With GLLB-SC, we obtain for rhombohedral ZrSnGeSi3N8 (R3m) a computed smallest valence-to-conduction band gap at the same k-point of 2.175 eV.
Calculations on monoclinic ZrHfCN (Cm) ((010) in-plane biaxial strain of +2%) with r2SCAN yield a volume of 12.6 Å3/atom.
Calculations on HgBa2Ca2Cu3O8 (P4/mmm) (+2.4% uniaxial strain along [100], other dimensions held) with MACE-MPA-0 (machine-learned potential) yield a strain energy of 4.805 meV atom⁻¹ and a uniaxial tensile stress (negative in compression) of 4.034 GPa.
Calculations on trigonal GeSi5 (P3m1) ((0001) in-plane biaxial strain of +0.75%) with GFN1-xTB (tight binding) (remark: without LO-TO splitting) yield a maximum zone-center phonon frequency (no LO-TO splitting) of 430 cm-1.
With LDA, we obtain for trigonal TaMoS3Se (P3m1) a DOS within ~0.2 eV of E_F of 0.418 states/eV per atom.
With HSE06@PBE, we obtain for β-BeO ((001) in-plane biaxial strain of +1%) a computed bandgap of 8.92 eV. In experiments on unstrained BeO (wurtzite, P63mc), the band gap is 10.59 eV.
With PBEsol, we obtain for tetragonal MoNiSi2 (P4/mmm) a crystal density of 7.048 g/cm^3, a ⟨d_NN⟩ of 2.532 Å, a cell parameter a of 3.999 Å, a c of 3.106 Å and a ⟨d_NN⟩ (Mo site, 12-fold coordination) of 2.630 Å.
Calculations on monoclinic InB2N3 (Cm) with vdW-DF-cx yield a DOS within ~0.4 eV of E_F of 0.159 states/eV per atom.
With LDA, we obtain for trigonal P4NI (P3m1) a formation energy of 0.20 eV atom⁻¹.
Calculations on Zn2SiMoO7 (Cm) with HSE06 yield a computed smallest valence-to-conduction band gap at the same k-point of 3.784 eV.
Calculations on Al2SeS (P3m1) (at 4.5 GPa) with PBE+D3(BJ) yield a cell parameter a of 3.555 Å, a c of 15.12 Å, a crystal density of 3.312 g/cm^3, a ⟨d_NN⟩ of 2.347 Å and a ⟨d_NN⟩ (Al site, 4-fold coordination) of 2.391 Å.
Calculations on ferberite (FeWO4) (opposite spins on successive (001) layers) with PBE yield a crystal density of 7.461 g/cm^3 and a ⟨d_NN⟩ of 1.901 Å. Experiment gives FeWO4 (P2/c) a density of 7.5 g/cm³.